Simulation summary

Crystal & Symmetry & Case & Method & Remark & Lowest principal value of the elastic dipole (positive if it expands the crystal) (charge +2, Fermi level at the valence band top) [eV] & Middle principal value of the elastic dipole (positive if it expands the crystal) (charge +2, Fermi level at the valence band top) [eV] & Highest principal value of the elastic dipole (positive if it expands the crystal) (charge +2, Fermi level at the valence band top) [eV] \\
\hline
4H-silicon carbide & P6₃mc, No. 186 & V_C–Cl_C complex, in its lowest form at each charge & DFT-r2SCAN & not checked against measurements & -5.4 & 14.6 & 26.7 \\